First-principles data

At the DFT-PBEsol level, As substituting for Pb in Ag5Pb2O6 (P-31m) (16.7% As) shows a DOS near E_F (about ±0.4 eV) of 0.140 states/eV per atom.
According to DFT (r2SCAN), tetragonal HfNi₂Si₂ (I4/mmm) has a DOS near E_F (about ±0.4 eV) of 0.530 states/eV per atom.
According to r2SCAN+SOC, Ge substituting for Sb in TiPd2Sb (P4/mmm) (1 in 8) has a DOS near E_F (about ±0.4 eV) of 0.694 states/eV per atom.
According to r2SCAN+rVV10, In substituting for Mo in TiMoS2Te2 (P-6m2) (1 in 4) has a DOS near E_F (about ±0.4 eV) of 0.569 states/eV per atom.
According to HSEsol, As-site Ge (site 2 of 3) in triclinic As₅In₆Sb (P-1) (1 in 10) has a DOS near E_F (about ±0.4 eV) of 0.427 states/eV per atom.
At the DFT (r2SCAN) level, the neutral Ga self-interstitial in orthorhombic Ca₃Ga₂Ge₂ (Immm) (35-atom cell) shows a DOS near E_F (about ±0.4 eV) of 0.263 states/eV per atom.
According to DFT-PBEsol, monoclinic Co₃Ni₅ (P2/m) has a DOS near E_F (about ±0.4 eV) of 1.171 states/eV per atom, a degree of spin polarisation around E_F of -66.20 % and a maximum site-projected spin moment of 1.707 μB.
At the DFT (r2SCAN) level, Ru-site Au in tetragonal Ge₂MgRu₂ (P4/mbm) (1 in 12) shows a DOS near E_F (about ±0.4 eV) of 0.341 states/eV per atom.
At the DFT (LDA) level, monoclinic Au₂Ge₃InMg₃ (Cm) shows a DOS near E_F (about ±0.4 eV) of 0.314 states/eV per atom.
According to DFT (LDA), a neutral Mo vacancy (site 1 of 4) in TiMo7 (P2/m) (32-atom cell) has a DOS near E_F (about ±0.4 eV) of 0.719 states/eV per atom.
At the DFT (LDA) level, a neutral W-on-S antisite (site 5 of 6) in TaWS3Te (P1) (24-atom cell) shows a DOS near E_F (about ±0.4 eV) of 0.338 states/eV per atom.
According to DFT (r2SCAN), a neutral La antisite on the Ba site in tetragonal BaLaO (P4/nmm) (24-atom cell) has a DOS near E_F (about ±0.4 eV) of 1.156 states/eV per atom.
According to r2SCAN+SOC, trigonal Al₉Cu₂Pt₄ (P3m1) has a DOS near E_F (about ±0.4 eV) of 0.185 states/eV per atom.
At the optPBE-vdW level, Fe-site Ag in cubic iron monosilicide (Pm-3m) (6.25% Ag) (remark: doubtful) shows a DOS near E_F (about ±0.4 eV) of 0.559 states/eV per atom.
At the r2SCAN+SOC level, a neutral Nb vacancy defect in tetragonal Ir₂Mo₅Nb (P-4m2) (32-atom cell) shows a DOS near E_F (about ±0.4 eV) of 0.944 states/eV per atom.
At the r2SCAN+SOC level, a neutral Ca antisite on the In site in hexagonal CaGeIn (P6₃/mmc) (36-atom cell) shows a DOS near E_F (about ±0.4 eV) of 0.150 states/eV per atom.
At the SCAN+rVV10 level, rhombohedral Pd₄ScSn₂Y (R-3m) shows a DOS near E_F (about ±0.4 eV) of 0.452 states/eV per atom.
According to optB88-vdW, TiNbMo6 (Amm2) has a DOS near E_F (about ±0.4 eV) of 0.635 states/eV per atom.
According to rev-vdW-DF2, trigonal ordered Zr₀.₇₅Ti₀.₂₅Se₂ (P-3m1) has a DOS near E_F (about ±0.4 eV) of 0.214 states/eV per atom and a mixing energy relative to TiSe₂ and ZrSe₂ in the P-3m1 structure of 14.45 meV atom⁻¹.
At the r2SCAN+SOC level, rhombohedral Ag₂I₆Rh (R-3) shows a DOS near E_F (about ±0.4 eV) of 0.693 states/eV per atom.
At the optPBE-vdW level, Sn substituting for Ga in Mg8Ga (I4/mmm) (1 in 8) shows a DOS near E_F (about ±0.4 eV) of 0.391 states/eV per atom.
According to r2SCAN+SOC, Pd-site Ga in A15 PdV₃ (12.5% Ga) has a DOS near E_F (about ±0.4 eV) of 1.135 states/eV per atom.
At the WC level, monoclinic IrRu₈ (C2/m) shows a DOS near E_F (about ±0.4 eV) of 1.029 states/eV per atom.
According to HISS, Ta substituting for Sc (14-fold site) in Sc4Pt2NiZn (R-3m) (1 in 16) has a DOS near E_F (about ±0.4 eV) of 0.453 states/eV per atom.
At the DFT (r2SCAN) level, Ti7Nb3Ga3Sb3 (P-62m) shows a DOS near E_F (about ±0.4 eV) of 0.785 states/eV per atom.
According to revTPSS, Ti-site Nb (site 2 of 2) in tetragonal titanium trialuminide (I4/mmm) (12.5% Nb) has a DOS near E_F (about ±0.4 eV) of 0.359 states/eV per atom.
At the rMS-RPBEl level, orthorhombic HfSi₂Ta₂W (Fmm2) shows a DOS near E_F (about ±0.4 eV) of 0.595 states/eV per atom.
According to DFT-PBEsol, a neutral Ge interstitial in La3Pt4Ge4 (Immm) (33-atom cell) has a DOS near E_F (about ±0.4 eV) of 0.599 states/eV per atom.
At the MS-B86bl level, Sn-site Lu in Cu3Au-type Ni₃Sn (1 in 8) shows a DOS near E_F (about ±0.4 eV) of 0.808 states/eV per atom.
At the TPSS level, a neutral Rh vacancy defect (4-fold site) in hexagonal As₄Rh₆Sc (P-6m2) (33-atom cell) shows a DOS near E_F (about ±0.4 eV) of 0.520 states/eV per atom.
According to DFT (r2SCAN), a neutral Al vacancy defect in tetragonal AlCu₂Te₄Zn (I-42m) (32-atom cell) has a DOS near E_F (about ±0.4 eV) of 0.545 states/eV per atom.
According to SOGGA, orthorhombic GeHfNi (Pnma) has a DOS near E_F (about ±0.4 eV) of 0.402 states/eV per atom.